DFT results

CaAu4Hg2 in I4/mmm, No. 139; r2SCAN meta-GGA; enthalpy of formation: -0.3 eV/atom
Cu4Al5 in P-1; MACE-MPA-0 (machine-learned potential); bulk elastic modulus: 103 GPa
Rb2HgSe2 in C2/m, No. 12; r2SCAN meta-GGA; directionally averaged hole effective mass (harmonic mean): 1.050 m₀
LiSn2Cl5 in P1, No. 1, +3% (001) biaxial strain; GGA-PBEsol; calculated bandgap energy: 2.3 eV
Al2Te3 (dialuminum tritelluride) in I41md, No. 109, constrained to the Ga2Te3 lattice; HSE06 hybrid DFT; calculated direct band gap: 2.600 eV [expt.: unstrained Al2Te3 (hexagonal, P63mc): band gap 2.3 eV]
TaAg5Zn4 in P4/mmm, No. 123; MACE-MPA-0 (machine-learned potential); arithmetic mean of the Voigt and Reuss shear moduli: 27.81 GPa; Hill Young's modulus EH: 75.57 GPa; single-crystal elastic constant C11: 144.1 GPa; single-crystal elastic constant C12: 55.35 GPa; single-crystal elastic constant C13: 79.34 GPa; single-crystal elastic constant C33: 95.12 GPa
PdSeBr in C2/m, No. 12; r2SCAN+rVV10; enthalpy of formation: -0.5 eV/atom
Sn3Pb3STe5 in Cm, No. 8; r2SCAN meta-GGA; cell volume per atom: 33 Å³ per atom
GaSbO4 in P2/c; LAK; median of the energy distribution of optical transitions: 10.36 eV
Y2Cu4Pb5 in I4/mmm, No. 139; r2SCAN+rVV10; mean density of states in a window of roughly ±0.4 eV centred on EF: 0.447 states/eV per atom
Al7N2P2As3 in Cm, No. 8; r2SCAN meta-GGA; enthalpy of formation: -0.7 eV/atom
Mn2CrGa3 in P4/mmm; PET-OMat-S (machine-learned potential) (remark: not the ground state); arithmetic mean of the Voigt and Reuss shear moduli: 58.05 GPa; Hill Young's modulus EH: 144.3 GPa; single-crystal elastic constant C11: 182.8 GPa; single-crystal elastic constant C12: 9.69 GPa; single-crystal elastic constant C13: 80.24 GPa; single-crystal elastic constant C33: 139.8 GPa
TaAu2 in P6/mmm; RPA@r2SCAN (remark: doubtful: it includes the strain energy of another functional's geometry); enthalpy of formation: 0.0 eV/atom
C4H10N2S4 in P21/c, at 2 GPa; r2SCAN+D3(BJ); length of lattice vector a: 3.797 angstrom; b-axis length: 9.329 angstrom; unit-cell edge length c: 12.43 angstrom; D_calc: 1.624 g/cm³; mean nearest-neighbour (NN) spacing: 1.217 angstrom; d_min(H–first shell): 1.021 angstrom
CSe2 (carbon diselenide) in P42/mnm, No. 136, at a pressure of 1 GPa; r2SCAN+D3(BJ); cell volume per atom: 27 Å³ per atom
Cu3AgZn2Si2Te8 in C2, +0.5% biaxial strain in the (010) plane; GGA-PBEsol; absorption edge at α = 10 μm⁻¹: 1.195 eV; R(589 nm): 33.13 %; n at 589 nm: 3.500; extinction coefficient at 589 nm: 0.828; n at 193 nm: 1.414; extinction coefficient at 193 nm: 2.245